{"compound": "F₃NZn₃", "space_group": "Pm3̄m, No. 221", "method": "PET-MAD-S 1.6 (machine-learned potential)", "formation energy [eV per atom]": -1.7}
{"compound": "ordered AlP₀.₄As₀.₆", "space_group": "Imm2, No. 44", "method": "OFR2", "formation energy [eV per atom]": -0.6}
{"compound": "LiPSr", "space_group": "P6̄m2, No. 187", "method": "mTASK", "computed band gap [eV]": 2.5}
{"compound": "Al5PAs4", "space_group": "I-4", "method": "GFN1-xTB (tight binding)", "lowest optical phonon at the zone centre (negative if imaginary) [cm⁻¹]": 88.58}
{"compound": "CGaSc₂", "space_group": "R3m, No. 160", "method": "LDA", "computed band gap [eV]": 0.0}
{"compound": "Ti₂VZn", "space_group": "P4/mmm, No. 123", "method": "MACE-MPA-0 (machine-learned potential)", "elastic constant C44 [GPa]": 55.82, "Poisson's ratio (Hill average)": 0.300, "longitudinal speed of sound in a polycrystal [km/s]": 5.321, "transverse speed of sound in a polycrystal [km/s]": 2.845, "elastic Debye temperature [K]": 379.5}
{"compound": "In5As4Sb", "space_group": "R3m", "system": "+0.75% uniaxial strain along [11-20]", "method": "HSE06", "computed band gap [eV]": 0.0}
{"compound": "Sr3GaO", "space_group": "Pm-3m", "method": "HSE06", "remark": "without LO-TO splitting", "highest zone-center phonon frequency [cm⁻¹]": 236}
{"compound": "Ba₃Bi₂", "space_group": "R3̄, No. 148", "system": "constrained to the Sr₃Bi₂ lattice", "method": "HSE06", "computed band gap [eV]": 0.2}
{"compound": "Al5P3Se3", "space_group": "Pmm2", "method": "r2SCAN", "formation energy [eV per atom]": -0.9}
{"compound": "BaCaAg2AsP", "space_group": "C2/m", "method": "PET-MAD-S 1.6 (machine-learned potential)", "formation energy [eV per atom]": -0.9}
{"compound": "ordered In₀.₇₅Ga₀.₂₅N", "space_group": "I4̄2m, No. 121", "system": "+1% equibiaxial strain in (001)", "method": "PET-MAD-S 1.6 (machine-learned potential)", "volume [Å³ per atom]": 15}
{"compound": "FeNi₅", "space_group": "P6̄2m, No. 189", "method": "MACE-MPA-0 (machine-learned potential)", "lowest optical phonon at the zone centre (negative if imaginary) [cm⁻¹]": 144.2}
{"compound": "SeTi", "space_group": "P6₃/mmc, No. 194", "system": "ε_[0001] = -0.5%, uniaxial", "method": "r2SCAN", "density of states within about 0.2 eV of the Fermi level [states/eV per atom]": 0.644, "mean Fermi velocity [10⁵ m/s]": 2.342, "energy relative to the unstrained cell [meV/atom]": 0.306, "uniaxial stress, positive in tension [GPa]": -0.918}
{"compound": "ordered Sn₀.₅Ge₀.₅", "space_group": "Pmma, No. 51", "system": "at 2 gigapascals", "method": "r2SCAN", "computed band gap [eV]": 0.0}
{"compound": "AgCuW₁₀", "space_group": "Immm, No. 71", "method": "HISS", "volume [Å³ per atom]": 16}
{"compound": "AlLaMgMn₂", "space_group": "I4̄m2, No. 119", "method": "optB88-vdW", "volume [Å³ per atom]": 19}
{"compound": "ordered Mg₀.₈₇₅Hg₀.₁₂₅O", "space_group": "Pmmm, No. 47", "method": "PBEsol", "volume [Å³ per atom]": 10}
{"compound": "P₃Sc₄Se", "space_group": "Pm3̄m, No. 221", "method": "LDA", "remark": "without LO-TO splitting", "highest zone-center phonon frequency [cm⁻¹]": 331}
{"compound": "CHfN₃Zr₃", "space_group": "Pm3̄m, No. 221", "method": "LDA", "volume [Å³ per atom]": 12}
{"compound": "LaCd5", "space_group": "P6/mmm", "method": "HSE06", "lowest optical phonon at the zone centre (negative if imaginary) [cm⁻¹]": 10.90}
{"compound": "Cl₆MoNa", "space_group": "R3̄, No. 148", "system": "ε_[0001] = +3%, uniaxial", "method": "r2SCAN", "net magnetic moment [μB per atom]": 0.1}
{"compound": "ordered Ga₀.₅Al₀.₅Sb", "space_group": "R3m, No. 160", "system": "at 2 gigapascals", "method": "PBEsol on HSE06 bands with spin–orbit coupling", "electron mobility at 300 K (mean over directions) [cm²/(V s)]": 7797, "electron mobility at 300 K (in the basal plane) [cm²/(V s)]": 9022, "electron mobility at 300 K (along c) [cm²/(V s)]": 5347, "experiment": "Ga0.5Al0.5Sb (alloy, F-43m): electron mobility 119 cm²/(V s) (film, 4.1e+17 carriers per cm³, 300 K, Hall mobility, n-type, Te-doped, in the dark)"}
{"compound": "ordered Sn₀.₈Ge₀.₂Te", "space_group": "I4, No. 79", "method": "LDA", "formation energy [eV per atom]": -0.2}
{"compound": "BeHg₄STe₄", "space_group": "Imm2, No. 44", "method": "HSE06", "computed band gap [eV]": 0.2}
{"compound": "AlBiF₆", "space_group": "R3̄, No. 148", "system": "constrained to the BiGaF₆ lattice", "method": "GAM", "computed smallest direct gap [eV]": 5.838}
{"compound": "Ra₃SrTe₄", "space_group": "Cmmm, No. 65", "method": "r2SCAN", "static dielectric constant": 12}
{"compound": "F₆SnTa", "space_group": "Fm3̄m, No. 225", "method": "PET-OMat-S (machine-learned potential)", "shear modulus (Hill average) [GPa]": 8.74, "Young's modulus (Hill average) [GPa]": 24.63, "elastic constant C11 [GPa]": 89.90, "elastic constant C12 [GPa]": 22.29, "elastic constant C44 [GPa]": 1.79, "Poisson's ratio (Hill average)": 0.408}
{"compound": "Li₃O₄P", "space_group": "I4̄2m, No. 121", "method": "HSE06", "lattice constant a [Å]": 4.326, "lattice constant c [Å]": 8.211, "density [g/cm³]": 2.502, "mean distance to the nearest neighbour [Å]": 1.700, "experiment": "Li3O4P (orthorhombic): density 2.41 g/cm³"}
{"compound": "Cu₂S₃TeY₂", "space_group": "Cm, No. 8", "method": "PBEsol", "bulk modulus [GPa]": 75}
{"compound": "TaAu3", "space_group": "P4/nmm", "method": "PBEsol", "remark": "without LO-TO splitting", "highest zone-center phonon frequency [cm⁻¹]": 149}
{"compound": "Al₅In₂Sb₇", "space_group": "R3m, No. 160", "system": "constrained to the In₂Ga₅Sb₇ lattice", "method": "r2SCAN", "remark": "without LO-TO splitting", "highest zone-center phonon frequency [cm⁻¹]": 331}